Crystal	Space group	Functional	Remark	Mixing energy relative to LaBiO4 and LaSbO4 in the I41/a structure [meV/atom]
tetragonal Bi1 La2 O8 Sb1	I-4, No. 82	r2SCAN meta-GGA	doubtful: the cell and its end members may not have kept one structure	3.618